{"compound": "As3Ba5", "space_group": "#193", "system": "under biaxial strain of +4.5% in the (0001) plane", "method": "DFT-r2SCAN", "density of states within about 0.4 eV of the Fermi level [states/eV per atom]": 0.462, "mean in-plane stress, positive in tension [GPa]": 2.848}
{"compound": "Bi2CaHg2Na2", "space_group": "#166", "system": "under biaxial strain of -1% in the (0001) plane", "method": "MACE-MPA-0 (machine-learned potential)", "volume [Å³/atom]": 31}
{"compound": "Cl4K2Pb", "space_group": "#12", "method": "DFT-PBEsol", "computed band gap [eV]": 3.3}
{"compound": "As2In6PSb3", "space_group": "#1", "method": "PET-MAD-S 1.6 (machine-learned potential)", "remark": "without LO-TO splitting", "highest zone-center phonon [cm-1]": 292}
{"compound": "AuMgPtTa", "space_group": "#99", "method": "DFT-r2SCAN", "density of states within about 0.2 eV of the Fermi level [states/eV per atom]": 0.523, "mean Fermi velocity [10⁵ m/s]": 5.652}
{"compound": "LaAu", "space_group": "P63/mmc", "method": "BEEF-vdW", "volume [Å³/atom]": 32}
{"compound": "Ti3Nb2VGeSi2", "space_group": "Amm2", "method": "PET-MAD-S 1.6 (machine-learned potential)", "lowest optical phonon at the zone centre (negative if imaginary) [cm⁻¹]": 125.3}
{"compound": "Cd2HgS2Te", "space_group": "Cm", "method": "Stillinger-Weber (force field)", "bulk modulus [GPa]": 55}